Computed values

crystal; symmetry; case; method; result
Ga₃CuIr₄La₂; P4̄m2; neutral vacant Ga site (4-fold site), calculated in a cell of 30 atoms; PBEsol; electronic DOS in a window of about ±0.4 eV centered on the Fermi energy 0.540 states/eV per atom
GaRh₂CaSi(1 0 0) slab; P4/nmm; 4.1 Å thick film; MACE-MPA-0 (machine-learned potential); surface energy 1.18 J/m2
Zn₃Sr₂O₅; -; (010)-oriented film, film thickness ~8 Å, plane indexed on the ordered lattice, Mg replacing the outermost Zn atoms; vdW-DF-cx; calculated band gap 1.97 eV
Ga₄Pd₂RhBa; R3̄m; neutral vacant Ga site (13-fold site), 32-atom simulation cell, with respect to the elemental phases; r2SCAN; E_f 1.44 eV